First-principles data

| Compound | Space group | System | Functional | Density of states within about 0.2 eV of the Fermi level [states/eV per atom] |
|---|---|---|---|---|
| rhombohedral Hg₂Pb₃S₄Te | R3m, #160 | at 6 GPa | DFT-PBEsol | 0.109 |